Calculated properties

* Pt3TiS3Se5 (Cm), substitutional tellurium impurity at the selenium site (TeSe) (site 5 of 5), 1/10 substitution: LDA (remark: doubtful: it includes the strain energy of another functional's geometry) energy of substitution 0.32 eV
* Ga3NiIr4Y2 (C222), substitutional gold impurity at the iridium site (AuIr) (site 1 of 3), 1/12 substitution: HSE06 energy of substitution 0.14 eV
* Bi2MgO6 (P42/mnm), substitutional rhenium impurity at the bismuth site (ReBi), 1/8 substitution: PET-OMat-S (machine-learned potential) energy of substitution -3.91 eV
* B11 TiAu (P4/nmm), Al substituting for Ti, 1 in 16: MACE-MPA-0 (machine-learned potential) energy of substitution 0.24 eV
* Zn2IrTi (F-43m), substitutional tantalum impurity at the titanium site (TaTi), 1/8 substitution: optB88-vdW (remark: doubtful: it includes the strain energy of another functional's geometry) energy of substitution 0.62 eV
* SnFBr (P21/m), substitutional chlorine impurity at the fluorine site (ClF), 1/12 substitution: r2SCAN+rVV10 energy of substitution 2.27 eV
* 6R-TaS2, substitutional calcium impurity at the tantalum site (CaTa) (site 2 of 2), 1/8 substitution: LDA (remark: doubtful: it includes the strain energy of another functional's geometry) energy of substitution 1.52 eV
* Al8Ag3Y3 (C2/m), substitutional germanium impurity at the aluminum site (GeAl) (5-fold site), 1/16 substitution: r2SCAN+D3(BJ) energy of substitution 0.12 eV